First-principles data

Task: estimate the PBEsol on HSE06 geometries result for the point defect Pt_Mg in periclase (MgO) (charge +1, spin 1/2, about D4h symmetry, nucleus: O with 5 Mg at 2.02 to 2.11 Å and 1 Pt at 2.26 Å, 2.26 Å from the atom with the most spin, mean of 2 alike).
Answer: a_iso(¹⁷O) -93.7 MHz, ¹⁷O anisotropic HFCC A_aniso (A∥ = A_iso + 2A_aniso) -26.8 MHz, e²qQ/h for ¹⁷O -3.02 MHz and net unpaired spin inside the atomic Voronoi polyhedron 0.169 electrons

Task: estimate the r²SCAN + T-matrix result for the point defect S_C in C (Fd-3m) (neutral) (remark: not checked against measurements).
Answer: lowest resonant phonon-scattering frequency, sharp or broad, from the scattering phase shifts 8.1 THz

Q: What does rev-vdW-DF2//r²SCAN+rVV10 give for the etch step COF2(g) → COF (on 1 Si) + F (on 1 Si) (COF2 breaking its C-F bond) on Si(111)(2×2) surface reconstructed with adatoms and rest atoms, no adsorbates (1.54 nm² cell) (remark: not checked against measurements; a barrierless path may exist; a higher saddle may lie on the way; other bonds change too; the path starts from an adduct; the saddle covers only a later part of the step; the saddle covers only part of the step)?
A: The E_b,rev is 2.57 eV.

Q: What does transition-state theory with Eckart tunneling on CCSD(T)//ωB97X-D3(BJ) give for the protolytic elimination of HBr from MoO2Br2 + PH3 to form MoO2(PH2)Br in the gas phase (remark: the same calculation in ωB97M-V missed its lab check on rates; its basis overbinds saddles with such heavy atoms, so the barrier is probably too low)?
A: The log10 k at 100 °C (high-pressure limit, k in cm³ molecule⁻¹ s⁻¹) is -30.1, the log10 k at 200 °C (high-pressure limit, k in cm³ molecule⁻¹ s⁻¹) is -26.5, the log10 k at 300 °C (high-pressure limit, k in cm³ molecule⁻¹ s⁻¹) is -24.2 and the log10 k at 400 °C (high-pressure limit, k in cm³ molecule⁻¹ s⁻¹) is -22.4.

Task: estimate the transition-state theory on RPBE//r²SCAN+rVV10 result for the reaction PH3(g) + CH3* → PH2* + CH4(g) (exchange with a surface group; the molecule's H atom bonds to the surface group's C atom, and the rest of the molecule stays on the surface) at a surface In atom on otherwise clean InAs(110) (a neighbouring As bears H, 1.57 nm² cell) (remark: not checked against measurements).
Answer: log10 of the gas-surface reaction rate in s⁻¹ per free site at a reactant gas pressure of 1 Torr and 400 °C -5.7, log10 of the gas-surface reaction rate in s⁻¹ per free site at a reactant gas pressure of 1 Torr and 550 °C -4.3 and log10 of the gas-surface reaction rate in s⁻¹ per free site at a reactant gas pressure of 1 Torr and 700 °C -3.3

Task: estimate the r2SCAN meta-GGA result for a Zn atom (bonded to 4 O; 3.30 Å from the defect) at interstitial H (charge -1; as H on metal; nearest metals Zn at 1.6 Å, In at 2.6 Å, Zn at 2.7 Å, Ga at 3.1 Å and Zn at 3.1 Å) in amorphous InGaZnO_x (In/Ga/Zn molar ratio 5/1/6) (remark: such values missed their lab check; a learned potential made the glass; usually not the lowest form at this charge; includes a lasting rearrangement of the glass).
Answer: ⁶⁷Zn NMR quadrupolar coupling parameter C_Q 20.5 MHz and quadrupolar asymmetry parameter η_Q 0.52

Q: What does HSE06 ΔSCF on r²SCAN+rVV10 geometries give for an Al atom (bonded to 3 C, and to N of the surface) of intact adsorbed AlMe3 on a-Si3N4 terminated by F (4.3 nm⁻²) and NH (4.3 nm⁻²) (coverage 0.86 per nm²) (remark: its lab check passed, but had no case like this; one small patch, and a learned potential made the glass; the surface is metastable, as it has a lower form; its calibration, in a metal, may not carry over)?
A: The Al 2p3/2 binding energy (referenced to the vacuum level of the adsorbate-free surface, calibrated to one measured line) is 76.69 eV.

Task: estimate the RPBE result for a gold adatom on tantalum (100) (remark: the same calculation in r2SCAN+rVV10 missed its lab check on barriers).
Answer: E_a for hopping along the fast-diffusion direction 0.405 eV